* trigonal AgAuNiSn in P3m1: r²SCAN ΔE_f 0.2 eV/atom